First-principles data

According to DFT (PBEsol), Nb2ZrRe (P2/m) has a mean distance from the Zr site to its 8 nearest neighbours of 2.853 Å.